Simulation summary

When IrCl(CO)2* dissociation into IrCl(CO)* and CO* on Ir(111) is calculated with rev-vdW-DF2, the Ir-C bond length in the transition state (breaking bond) is 3.17 angstrom, the transition-state imaginary-mode wavenumber with immobile slab atoms, sign dropped is 123 cm⁻¹, the q_Bader(ads) at the TS is -0.28 e and the ΔZPE‡ (forward) is -0.02 eV.